Q: What does r2SCAN give for barium-doped HfO₂, antipolar orthorhombic phase (Pbca), 3.12% of cation sites doped, 1.56% of oxygen sites vacant as compensation (clamped to the polar phase's (001) plane at -1% biaxial strain, in its own lowest orientation, one quasi-random Hf31BaO63 cell) (remark: not checked against measurements)?
A: The energy relative to the polar Pca21 film is -22.6 meV per formula unit.

Task: estimate the PBEsol result for Sr-substituted polar orthorhombic HfO₂ with Sr on 3.12% of cation sites and 1.56% of the O sites vacant to compensate it (clamped to the polar phase's (001) plane at -2% biaxial strain, in its own lowest orientation, one quasi-random Hf31SrO63 cell) (remark: not checked against measurements).
Answer: energy relative to the polar Pca21 film -23.3 meV per formula unit